Task: estimate the r2SCAN+rVV10 result for cubic BrNa3O (space group Pm-3m).
Answer: density ρ 2.98 g/cm^3, energy above the convex hull of competing phases -7 meV/atom and atomization energy per atom 3.12 eV atom⁻¹